Computed values

Crystal & Space group & Case & Functional & Remark & Surface formation energy [J m-2] \\
\hline
pyrophanite (MnTiO3) & R-3 & (0001) surface & r2SCAN+U & - & 0.92 \\
(100) thiospinel MnSc$_{2}$S$_{4}$ surface & - & - & r2SCAN & may be polar & 0.85 \\
(213) Ag$_{2}$CuSnS$_{4}$ surface & No. 121 & - & r2SCAN+rVV10 & - & 0.61 \\
(010) Ti$_{2}$BN surface & No. 63 & - & r2SCAN & - & 2.01 \\